[HSE06] Ca2Ag3Ga4Al (space group P-4m2), neutral Ag vacancy (5-fold site), 30-atom cell: density of states within about 0.4 eV of the Fermi level = 0.382 states/eV per atom
[WC] TaRhCuGa (space group F-43m), neutral Ta-on-Ga antisite, 32-atom cell: computed gap between filled and empty levels = 0.000 eV
[r2SCAN+D3(BJ)-ATM] monoclinic CdMgS₃Zn (space group Cm), Ga_Cd, with 16.7% gallium (remark: doubtful: the moment doesn't fit the electron count, so bands are partly filled on this k-mesh): net spin moment of the cell = 0.889 μB, largest spin moment on one atom = 0.240 μB
[r2SCAN] TiMoC2 (space group R-3m): energy of formation = -0.58 eV per atom
[PET-OMat-S (machine-learned potential)] tetragonal MoNi₉Ti₂ (space group P4/mmm), Fe_Ni (site 3 of 4), substituted fraction x = 1/36: substitution energy = 0.08 eV
[PBEsol] cubic AuGa₂ (space group Fm3̄m), (1 1 1) facet, 10.5 Å thick film: work function = 4.33 eV
[MACE-MPA-0 (machine-learned potential)] rhombohedral ordered AlP₀.₁₂₅As₀.₈₇₅ (space group R3), neutral As_Al (site 4 of 4), 64-atom cell, μi = μi(pure element): defect formation energy = 1.21 eV
[PBEsol] cubic CMg₂ (space group Fm3̄m), W_Mg, substituted fraction x = 1/32 (remark: doubtful: the moment doesn't fit the electron count, so bands are partly filled on this k-mesh): net spin moment of the cell = 0.879 μB, largest spin moment on one atom = 0.289 μB
[MACE-MPA-0 (machine-learned potential)] TlBr2I (space group P63/mmc), Te substituting for I, 1 in 8 (remark: doubtful: it relaxed to a cell whose proportions differ from the given one's by over 8%): substitution energy = 0.72 eV
[LDA] tetragonal H₄KMgRb (space group I4mm), (1 0 0) facet, 6.1 Å thick film: electron affinity = 1.01 eV
[HISS] tetragonal Al₄CoFe₂ (space group I4/mmm) (remark: doubtful: the average over energy may be far from the value at the Fermi level itself, and can even change the other way): density of states within about 0.4 eV of the Fermi level = 0.271 states/eV per atom
[AM05] orthorhombic Fe₃N₂ (space group Pnma): computed band gap = 0.00 eV
[LDA] sillimanite (Al₂O₅Si), Te_Al (4-fold site), substituted fraction x = 1/16: net spin moment of the cell = 0.999 μB, largest spin moment on one atom = 0.370 μB
[r2SCAN+D3(BJ)-ATM] RbAgInCl6 (space group C2), (100) surface, 6.9 Å film: surface energy = 0.20 J/m²
[PBEsol] tetragonal Br₄CoCu₂ (space group I4̄2m): hole mass (harmonic mean over directions) = 1.320 m_e, shear modulus (Hill average) = 11.83 GPa, Young's modulus (Hill average) = 30.64 GPa, elastic constant C11 = 34.14 GPa, elastic constant C12 = 19.33 GPa, elastic constant C13 = 20.97 GPa
[vdW-DF-cx] cubic AlPt₇ (space group Fm3̄m), neutral v_Pt (next to 12 Pt), Al-rich environment, 32 atoms per supercell (remark: doubtful: it includes the strain energy of another functional's geometry): defect formation energy = 1.43 eV
[mBEEF] MgGa (space group Cmcm), Pb substituting for Mg, 1 in 12: density of states within about 0.4 eV of the Fermi level = 0.307 states/eV per atom
[HSE06] C₂Ta₂V, film with its surfaces parallel to the (112̄0) planes, ~9 Å thick, indexed on the ordered crystal's axes, outermost Ta replaced by Nb: computed band gap = 0.00 eV
[LDA] rhombohedral AlSr (space group R3̄m), (112̄0) facet, 8.9 Å thick film: work function = 3.31 eV
[r2SCAN] trigonal BCaPt₃ (space group P3̄1m), neutral Caᵢ, simulation box of 30 atoms: density of states within about 0.4 eV of the Fermi level = 0.314 states/eV per atom
[r2SCAN+SOC] hexagonal BaCuSi (space group P6̄m2), (112̄0) facet, 10.3 Å thick film: work function = 2.82 eV
[PBEsol] Ti4V9 (space group R-3m), neutral Ti vacancy (16-fold site), 52-atom cell, Ti-rich: defect formation energy = 4.32 eV
[optB88-vdW] WAu (space group Pm-3m), (110) surface, 13.6 Å film: work function = 5.00 eV
[v2-sregTM] tetragonal CeCoSb₂ (space group P4/nmm) (remark: doubtful): density of states within about 0.2 eV of the Fermi level = 0.939 states/eV per atom, spin polarisation near the Fermi level = -36.35 %, largest spin moment on one atom = 1.165 μB
[PBEsol] tetragonal Ga₂InMg₉ (space group P4/mmm), Ge_Ga, with 12.5% germanium: density of states within about 0.4 eV of the Fermi level = 0.393 states/eV per atom
[PBEsol] orthorhombic La₂Pd₂Pt (space group Immm), (0 1 0) facet, 13.3 Å thick film: surface energy = 1.12 J/m²
[HISS] double perovskite O₆SbSr₂Y, Cl_O (site 3 of 3), substituted fraction x = 1/24: computed widest gap near the Fermi level = 4.008 eV, computed gap between filled and empty levels = 1.361 eV, net spin moment of the cell = 1 μB, largest spin moment on one atom = 0.179 μB
[HSE06] Ti2NAs (space group R3m), neutral Ti vacancy (site 1 of 2), 28-atom cell, from the pure elements (remark: doubtful: it includes the strain energy of another functional's geometry): defect formation energy = 4.00 eV
[vdW-DF-cx] 2H-CuO₂Sc, Ir_Sc, substituted fraction x = 1/8: substitution energy = 8.27 eV
[HSE06] tetragonal ordered In₀.₅Al₀.₅Se (space group I4/mcm): density of states within about 0.2 eV of the Fermi level = 0.054 states/eV per atom
[PBEsol] monoclinic AgSnTe₃Y (space group P2₁/m), (0 1 0) facet, 8.5 Å thick film: electron affinity = 4.33 eV
[HSE06] rhombohedral Cs₄MgP₂ (space group R3̄m): volume = 46.2 Å³ per atom